| Crystal | Symmetry | Case | Method | Remark | Result |
|---|---|---|---|---|---|
| Sb$_{3}$AsS$_{6}$ | - | Se incorporated on the S sublattice (site 4 of 6) in a sheet, on 1 of 18 sublattice sites | HSE06 hybrid DFT | doubtful: it relaxed to a cell whose proportions differ from the given one's by over 8% | VBM depth below vacuum 6.0 eV |
| (110)-oriented cubic MgRuRhSi surface | F$\bar{4}$3m | slab thickness = 12.6 Å | GGA-PBEsol | doubtful | DOS near E$_{F}$ (about ±0.2 eV) 0.590 states/eV per atom |
| (110)-oriented tetragonal Ta$_{3}$W$_{4}$Mo surface | P4/mmm | slab thickness = 6.8 Å | r2SCAN+SOC | - | electron work function 4.8 eV |
| trigonal ordered Hf$_{0.5}$Zr$_{1.5}$C | P$\bar{3}$m1 | P incorporated on the C sublattice (next to 6 Zr), on 1 of 12 sublattice sites | PET-OMAD-S (machine-learned potential) | - | substitutional energy -0.3 eV |